First-principles data

According to ωB97M-V//ωB97X-D3(BJ), gaseous NbCl5(C2H4) (name: pentachloro(ethylene)niobium) has an energy of the optimised, rearranged cation relative to the vertically ionised molecule of -1.35 eV and a ΔE_relax (anion, neutral geometry → anion geometry) of -0.45 eV.
According to ωB97M-V//ωB97X-D3(BJ), gaseous Ti(C5Me5)H3 (name: trihydrido(pentamethylcyclopentadienyl)titanium) has an energy of the optimised, rearranged cation relative to the vertically ionised molecule of -1.50 eV and a ΔE_relax (anion, neutral geometry → anion geometry) of -0.35 eV.
According to ωB97M-V//ωB97X-D3(BJ), gaseous MoO2(NH2)(iPr-amd) (name: amido(N,N'-diisopropylacetamidinato)dioxomolybdenum) has a ΔE for cation relaxation from the neutral equilibrium structure of -0.30 eV and a ΔE_relax (anion, neutral geometry → anion geometry) of -0.97 eV.
At the ωB97M-V//ωB97X-D3(BJ) level, gaseous YH(OiPr)2 (name: hydridodiisopropoxoyttrium) shows an energy of the optimised, rearranged cation relative to the vertically ionised molecule of -1.95 eV and a ΔE_relax (anion, neutral geometry → anion geometry) of -0.25 eV.
According to ωB97M-V//ωB97X-D3(BJ), gaseous BCl2(NC4H8) (name: dichloro(pyrrolidino)borane) has a ΔE for cation relaxation from the neutral equilibrium structure of -0.37 eV.